formula  space group  functional  n∞  ε∞  refractive index at 589 nm  long-wavelength birefringence  double refraction for 589 nm light  Abbe number (νd)
C18H20O2  P-1  r²SCAN+rVV10 shifted to the HSE06 gap  1.75  3.06  1.79  0.130  0.148  26
BaScReO6  P312  r²SCAN shifted to the HSE06 gap  2.09  4.37  2.18  0.046  0.053  17
Na3Y3PdO8  R-3m  r²SCAN shifted to the HSE06 gap  1.95  3.82  2.02  0.168  0.194  19
C16H28N2O16S2  P-1  r²SCAN+rVV10 shifted to the HSE06 gap  1.68  2.83  1.72  0.273  0.312  25